{"formula": "schafarzikite (FeSb2O4)", "xc": "PBE0", "remark": "in its own antiferromagnetic order", "net magnetization [μB/atom]": 0.00}